DFT results

r²SCAN predicts that Ga₃AlP₂Sb₂ (Cmm2) (+3% uniaxial strain along [001]) (remark: without LO-TO splitting) has a highest Γ-point phonon frequency of 383 1/cm.
r2SCAN+D3(BJ)-ATM predicts that Sc₄La₃BiO₁₂ (scandium lanthanum bismuth oxide) (P1) (-2% biaxial strain in the (001) plane) has an ε∞ (isotropic average) of 4.919 and an isotropically averaged refractive index n(λ → ∞) of 2.218.